First-principles data

DFT-HSE06 run on BaSrCdAs2 in Cmc21, (110) surface, 8.7 Å film finished: surface energy = 0.80 J/m²
SevenNet-0 (machine-learned potential) run on In5AlN3P3 in P3m1, no. 156, neutral F interstitial, 36-atom host supercell, chemical potentials taken from the elemental phases finished: defect formation energy = -2.43 eV
vdW-DF3-opt2 run on Zr2TiN in Immm, no. 71, (010) surface plane, 8.1 Å slab finished: work function = 3.59 eV
PET-MAD-S 1.6 (machine-learned potential) run on Y4ScS4 in I4/m, no. 87 finished: lowest optical phonon at the zone centre (negative if imaginary) = 97.06 cm⁻¹
DD-r²SCANH run on MgCdZn2Te4 in Pm, no. 6 finished: theoretical widest gap near the Fermi level = 2.395 eV, theoretical gap between filled and empty levels = 2.395 eV
DFT-HSE06 run on Pb4SSeTe2 in C2/m finished: theoretical band gap = 1.02 eV
HISS run on K2Pt in Fm-3m, no. 225, (110) surface plane, 10.6 Å slab finished: electron affinity = 1.80 eV
vdW-DF-C09 run on AgCuAu2Sn2 in Cmme, no. 67, (110) surface plane, 5.3 Å slab finished: density of states within about 0.2 eV of the Fermi level = 0.393 states/eV per atom
DFT-r2SCAN run on LaRhGa5 in P4/mmm, no. 123, Zn-for-Ga substitution (12-fold site), substitution level 1/20 finished: lattice constant a = 4.403 Å, lattice constant c = 7.014 Å, mean distance from the doped site to its 12 nearest neighbours = 3.095 Å, change in volume per atom = -0.081 %
SevenNet-l3i5 (machine-learned potential) run on ZrCr2Al4 in I4/mmm, no. 139 finished: lowest optical phonon at the zone centre (negative if imaginary) = 118.3 cm⁻¹
WC run on MgAg4Al2 in R-3m, no. 166, (0001) surface plane, 20.8 Å slab finished: density of states within about 0.2 eV of the Fermi level = 0.277 states/eV per atom
DFT-PBEsol run on WPd3Au in Cm, no. 8 finished: theoretical band gap = 0.00 eV